Computed values

Q: What does AM05 give for Y$_2$BiO$_2$ (I4/mmm) (+3% uniaxial strain along [100])?
A: The DOS within ~0.2 eV of E$_F$ is 0.126 states/eV per atom.

Q: What does r2SCAN+D3(BJ) give for Bi$_2$H$_2$ClI$_3$ (P3m1)?
A: The lowest optical phonon frequency at Γ (imaginary shown as negative) is -149.2 cm-1.

Q: What does WC give for Au$_2$Cu (P4/nmm) (remark: without LO-TO splitting)?
A: The highest optical phonon frequency at Γ is 218 cm-1.

Q: What does r2SCAN+rVV10 give for Na$_2$Mg$_2$SbBi (P4mm) (remark: doubtful: it includes the strain energy of another functional's geometry)?
A: The formation energy per atom is -0.57 eV per atom.

Q: What does SevenNet-0 (machine-learned potential) give for ZrPt$_2$Zn (P4/mmm)?
A: The G$_H$ is 48.15 GPa, the VRH Young's modulus is 133.5 GPa, the elastic tensor component C$_{11}$ is 232.9 GPa, the elastic tensor component C$_{12}$ is 151.4 GPa, the elastic tensor component C$_{13}$ is 182.2 GPa and the elastic tensor component C$_{33}$ is 311.4 GPa.

Q: What does GGA-PBEsol give for chalcopyrite copper gallium telluride (+2% uniaxial strain along [100])?
A: The cell volume per atom is 26.9 A^3/atom.

Task: estimate the GGA-PBEsol result for Sr$_3$Zn$_2$P$_4$ (C2/m).
Answer: G$_H$ 38.44 GPa, VRH Young's modulus 94.83 GPa, ν$_H$ 0.233, longitudinal acoustic velocity (polycrystalline average) 5.057 km s⁻¹, aggregate shear-wave velocity V$_S$ 2.982 km s⁻¹ and Debye temperature Θ$_D$ from the average sound velocity 350.6 K

Q: What does GGA-PBEsol give for Nb8Ni3Ru (C2/m)?
A: The formation energy per atom is -0.09 eV per atom.

Q: What does HSE06+D3(BJ) give for Ti$_3$TeSe$_5$ (P31m)?
A: The DOS within ~0.2 eV of E$_F$ is 0.189 states/eV per atom.

Q: What does GGA-PBEsol give for Au3AgNi2 (P4/mmm) (remark: without LO-TO splitting)?
A: The highest optical phonon frequency at Γ is 223 cm-1.

Q: What does SCAN give for PtTeO$_4$ (I$\bar{4}$) (remark: doubtful)?
A: The directionally averaged hole effective mass (harmonic mean) is 2.495 m0.

Task: estimate the GGA-PBEsol result for CaCu$_2$S$_2$ (P$\bar{3}$m1).
Answer: cell volume per atom 16.5 A^3/atom

Q: What does RPA@r2SCAN give for Nb2ZnC (P63/mmc)?
A: The formation energy per atom is -0.44 eV per atom.

Q: What does r²SCAN give for MgCd$_2$S$_2$Te (P3m1) (+3% biaxial strain in the (0001) plane)?
A: The cell volume per atom is 28.6 A^3/atom.

Q: What does r²SCAN give for InAl$_3$N$_4$ (P3m1) (+3% uniaxial strain along [0001], other dimensions held)?
A: The calculated bandgap is 1.53 eV.

Q: What does r²SCAN give for CrCo5 (Cmmm) (remark: doubtful)?
A: The formation energy per atom is 0.16 eV per atom.

Q: What does SCAN0 give for NaAuTe (F$\bar{4}$3m)?
A: The calculated direct gap E$_g$,dir is 0.507 eV.

Q: What does GGA-PBEsol give for NbWGe$_2$Si$_2$ (C2/m)?
A: The calculated bandgap is 0.00 eV.

Task: estimate the r²SCAN result for Rh$_2$PdZn$_3$ (P4/mmm) (+0.5% biaxial strain in the (100) plane).
Answer: DOS within ~0.2 eV of E$_F$ 0.368 states/eV per atom, strain energy per atom 0.434 meV per atom and average in-plane stress (σ$_{xx}$ + σ$_{yy}$)/2 (tensile > 0) 1.043 GPa

Q: What does r²SCAN give for Fr$_2$Cs$_3$HBr$_4$ (Cm)?
A: The formation energy per atom is -1.70 eV per atom.

Task: estimate the rVV10 result for Cd$_4$MgTe$_5$ (R3m).
Answer: average electron effective mass 0.06 m0

Task: estimate the GGA-PBEsol result for Ca$_6$MgCd$_3$Al$_2$ (I4mm) (remark: without LO-TO splitting).
Answer: highest optical phonon frequency at Γ 221 cm-1

Task: estimate the SevenNet-l3i5 (machine-learned potential) result for Cs$_4$MoWO$_4$S$_4$ (C2).
Answer: aggregate shear-wave velocity V$_S$ 1.049 km s⁻¹ and Debye temperature Θ$_D$ from the average sound velocity 109.5 K

Q: What does GGA-PBEsol give for NiAgSn (I4/mmm)?
A: The DOS within ~0.2 eV of E$_F$ is 0.643 states/eV per atom.

Q: What does DFT-LDA give for AgGa$_3$As$_2$Te$_2$ (P$\bar{4}$m2) (remark: without LO-TO splitting)?
A: The highest optical phonon frequency at Γ is 258 cm-1.

Q: What does DFT-LDA give for MgY$_3$O (Pm$\bar{3}$m) (remark: without LO-TO splitting)?
A: The highest optical phonon frequency at Γ is 401 cm-1.

Task: estimate the r²SCAN result for BiI6InK2 (#148).
Answer: cell volume per atom 47.6 A^3/atom

Task: estimate the WC result for IrNiCu$_2$ (P4mm).
Answer: DOS within ~0.2 eV of E$_F$ 1.058 states/eV per atom and Fermi velocity averaged over the Fermi surface 2.757 10⁵ m/s

Q: What does PET-OMAD-S (machine-learned potential) give for Tl$_2$SnSTe$_2$ (P3m1)?
A: The cell volume per atom is 28.6 A^3/atom.

Task: estimate the HSE result for Si3GeSn2 (P3m1) (-1.5% biaxial strain in the (0001) plane).
Answer: calculated direct gap E$_g$,dir 0.624 eV, strain energy per atom 6.147 meV per atom and average in-plane stress (σ$_{xx}$ + σ$_{yy}$)/2 (tensile > 0) -2.623 GPa

Q: What does r2SCAN+rVV10 give for ScNbRh$_4$ (F$\bar{4}$3m)?
A: The calculated bandgap is 0.00 eV.

Q: What does GGA-PBEsol give for AlB4N3P2 (R3m) (-3% biaxial strain in the (0001) plane)?
A: The lowest optical phonon frequency at Γ (imaginary shown as negative) is 147.6 cm-1.